Crystal & Symmetry & Case & Method & Result \\
\hline
(3 2 1)-oriented Fe$_3$Pt surface & #223 & - & r²SCAN & electron work function 4.25 eV \\
Co4Ni4Pd & I4/mmm & - & r²SCAN & net magnetization 1.18 μB per atom \\
C$_{12}$P$_2$Y$_3$ & #166 & - & r2SCAN+rVV10 & ρ 3.67 g/cm^3; decomposition energy (negative if stable) 35 meV per atom; cohesive energy 7.12 eV atom⁻¹; DOS(E$_F$) 0.17 per eV per atom \\
Al$_2$MgSe$_4$ & #82 & - & HSE06 & calculated direct band gap 3.78 eV \\
Ca$_4$Mn$_8$Na$_4$Sb$_5$Sn$_3$ & #25 & - & r2SCAN+DMFT at 600 K with a fixed double counting & paramagnetic-state power factor at 600 K from dynamical mean-field theory 0.8 μW/(cm K²) \\
AsBeInTe & #160 & - & evGW0 from r2SCAN & evGW0 direct band gap 1.91 eV \\
Al$_2$CaGe$_2$Zn$_2$ & #164 & - & PBEsol & B$_0$ 61 GPa \\
Bi2Hg2TaO4F4 & P21/c & - & r2SCAN+rVV10 & reflectance difference between polarizations at 633 nm 45 points \\
HfRu$_2$Si & #225 & temperature: 900, bands: hse06, carriers: electrons, doping: 19 & AMSET without the carriers' screening of phonons (r2SCAN's bands fitted to HSE06's, with spin-orbit coupling) & Seebeck coefficient calculated with AMSET at 900 K and an electron concentration of 10¹⁹ cm⁻³ -469 μV/K; peak n-type thermoelectric power factor S²σ at 900 K from AMSET 68.4 μW/(cm K²); peak n-type thermoelectric power factor S²σ at 900 K along the most favorable axis, from AMSET 68.4 μW/(cm K²); AMSET n-type PF_best/PF_worst at 900 K and the optimal doping for the best axis 1.0; peak dimensionless figure of merit for electron carriers at 900 K with an assumed phonon thermal conductivity κ$_{ph}$ 2.73 \\
La2(N3)NF2 & C2/m & - & r2SCANh & calculated band-gap energy 3.01 eV \\
CaDy$_3$Ni$_6$O$_2$P$_6$ & #51 & - & r²SCAN & formation energy from the elements -1.51 eV atom⁻¹ \\
(0 1 1)-oriented IrNbNi surface & #62 & treated as non-magnetic & r²SCAN & E$_{surf}$ 2.50 J m⁻² \\